Computed values

formula; system; theory; remark; harmonic vibrational frequency (intensity-weighted average) [cm⁻¹]; harmonic band position after H → D exchange [cm⁻¹]
a-SiO2 with 4.1 surface OH sites per nm²; "band of the O-C stretch of CH3 bonded to O (mixed with the Si-O stretch of O bonded to Hf and Si; 2 modes per cell) at the reacting site after the step O-H* + O-Hf(OMe)3* → (O)2Hf(OMe)2* + MeOH (earlier: Hf(OMe)4 monomer binds at O-H and loses OMe as MeOH), 1.5 nm² cell"; r2SCAN+rVV10; "such values missed their lab check in r2SCAN+rVV10; one small patch, and a learned potential made the glass; the product may have lower forms"; 1107; 1121